crystal	space group	case	functional	remark	result	expt.
Ti-Mn-Ga compound TiMn2Ga	Fm-3m	using the WMn2Ga cell parameters	PBEsol+DMFT	-	largest lasting moment of a d shell in the paramagnet 1.983 μB; largest instantaneous moment of a d shell 2.716 μB; mass enhancement of the quasiparticles 3.920	-
In3GaN3Sb	Pm	-	PBEsol	-	formation energy 0.18 eV/atom	-
scheelite-type PbWO4	-	starting from the I41/a structure	DSH	-	calculated smallest direct gap 5.377 eV	band gap 3.9 eV (scheelite)
C2BrNO	P-1	-	HSE06+D3	-	calculated smallest direct gap 4.595 eV	-
Mg-Sc-Cu compound Mg3Sc4Cu	P4/mmm	-	SOGGA11	-	formation energy -0.09 eV/atom	-
Cu2GeSTe2	Imm2	+3% [001] uniaxial strain, lateral dimensions fixed	PBEsol	without LO-TO splitting	highest zone-center phonon frequency 287 cm-1	-
Nb-V-Sn compound NbV5Sn2	P-4m2	-	optB88-vdW	-	density of states within about 0.2 eV of the Fermi level 1.375 states/eV per atom	-
KNa2Au3C6	C2/m	-	PBEsol	-	hole mass (harmonic mean over directions) 0.753 m_e; shear modulus (Hill average) 21.94 GPa; Young's modulus (Hill average) 56.66 GPa; highest zone-centre vibration of the computed cell 1992 cm⁻¹; energy of mixing from NaAuC2 and KAuC2 in the P4/mmm structure 15.12 meV/atom; Poisson's ratio (Hill average) 0.291	-